| compound | case | theory | remark | reverse reaction barrier with respect to separately adsorbed products [eV] |
|---|---|---|---|---|
| MoOCl4* dissociation to MoOCl3* + Cl* on O/Mo(110) with 5.3 O atoms/nm² | 1.12 nm² cell | r²SCAN+rVV10//rev-vdW-DF2 | the same calculation in rev-vdW-DF2 missed its lab check on clean surfaces' barriers; it may split as it lands; the layer rearranges into a higher form than its reference, and a lower one may exist | 0.95 |